DFT results

Formula; Symmetry; Case; Method; Remark; Largest spin moment on one atom [μB]; lab value
TbAgTe2; P-421m; -; PBEsol; not the ground state; 5.827; -
manganese cobalt oxide MnCoO4; Imma, #74; -; r2SCAN+rVV10; -; 2.647; -
terbium gold silicide TbAu2Si2; I4/mmm, #139; -; HSE06; -; 5.830; ordered moment 8.7 μB (for Tb)
δ-Mn2GeO4(010) surface; -; 4.6 Å thick layer; PBEsol; "not the ground state; doubtful: the result may have an error that comes from the set-up or the analysis"; 3.782; -
HoSF; P4/nmm; -; EV93; -; 3.790; -
CuZnP2O7; C2; -; r2SCAN; -; 0.740; -
Bi12O6GeS11; Cmm2; -; BEEF-vdW; -; 0.516; -
UOS; P4/nmm, #129; -; r2SCAN; -; 1.710; ordered moment 1.9 μB (for U, 4.2 K)